Computed values

| crystal | case | method | remark | result |
|---|---|---|---|---|
| hydroxylated α-Al2O3(0001), with 15.3 bridging OH per nm² | C atom (in C4H10AlO4; bonded to 3 H and C; one of 2 alike) of the adsorbed product of the step O-AlMe(OiPr)* + O3 → O-Al(OiPr)(OOOMe)* (earlier: AlMe2(OiPr) monomer binds at O-H and loses Me as CH4), coverage 0.73 per nm² | r2SCAN ΔSCF on r2SCAN+rVV10 geometries | not checked against measurements; the product may have lower forms | C 1s core-level shift with respect to C bound to 3 H and one C in gas-phase dimethylaluminum isopropoxide (DMAI) -1.31 eV; initial-state part of the C 1s shift (relative to C bonded to 3 H and C in gaseous AlMe2(OiPr)) -0.61 eV; final-state shift ΔE_f of the C 1s level relative to C bonded to 3 H and C in gaseous Me2Al(O-i-Pr) -0.70 eV |
| α-cristobalite SiO2(101) with 4.9 single silanols per nm² | C atom (in C12H16HfN; bonded to 3 H and C; one of 2 alike) of the adsorbed product of the step O-Hf(MeCp)2(OMe)* + NH3 → O-Hf(MeCp)2(NH2)* + MeOH (earlier: Hf(MeCp)2Me(OMe) binds at O-H and loses Me as CH4), coverage 0.61 per nm² | PBEsol ΔSCF on r2SCAN+rVV10 geometries | not checked against measurements; the product may have lower forms | core-level C 1s binding-energy shift (relative to C bonded to 3 H and C in gaseous Hf(MeCp)2Me(OMe)) 0.28 eV |